{"formula": "P-3m1 TiS2(0001) on R-3c InF3(01-12)", "xc": "r2SCAN+rVV10 with HSE06 band edges", "ΔE_v (TiS₂ relative to InF₃) [eV]": 4.39, "ΔE_c (TiS₂ relative to InF₃) [eV]": -1.43}
{"formula": "Zr₅Si₃/BAs(110) interface", "xc": "r2SCAN with HSE06 band edges", "remark": "this method failed a lab check: a barrier's change between two contacts on one III–V crystal; this method failed a lab check: a barrier's change between two nitrides or other such compounds on Si or Ge", "n-SBH [eV]": 1.27, "p-SBH [eV]": 0.486}
{"formula": "cubic Ir(111)/TiSi₂(111) [Fddd] interface, coincidence cell 2", "xc": "r2SCAN+rVV10", "work of separation [J m⁻²]": 4.37, "shortest nearest-neighbor distance across the interface [Å]": 2.23, "contact potential difference [eV]": 1.05}
{"formula": "fcc Au(111)/rhombohedral B₆As(0001) interface", "xc": "r2SCAN+rVV10", "shortest nearest-neighbor distance across the interface [Å]": 2.11, "interface dipole Δ [eV]": -0.0398}
{"formula": "cubic NaCl(100)/cubic MgSe(100) stack", "xc": "r2SCAN+rVV10 with HSE06 band edges", "ΔE_v (NaCl relative to MgSe) [eV]": -3.59, "ΔE_c (NaCl relative to MgSe) [eV]": 0.557}
{"formula": "orthorhombic Mo₂C(010)/cubic Li₃Sb(111) interface", "xc": "r2SCAN+rVV10", "remark": "this method failed a lab check: work of separation", "work of separation [J m⁻²]": 2.00}
{"formula": "orthorhombic CrB(111)/orthorhombic AlGaN₂(010) [wurtzite (10-10)] interface", "xc": "r2SCAN+rVV10", "remark": "this method failed a lab check: work of separation", "work of separation [J m⁻²]": 2.29}
{"formula": "tetragonal ZrO₂(100)/sillenite Bi₁₂GeO₂₀(110) stack", "xc": "r2SCAN+rVV10 with HSE06 band edges", "ΔE_v (ZrO₂ relative to Bi₁₂GeO₂₀) [eV]": -0.502, "ΔE_c (ZrO₂ relative to Bi₁₂GeO₂₀) [eV]": 1.82}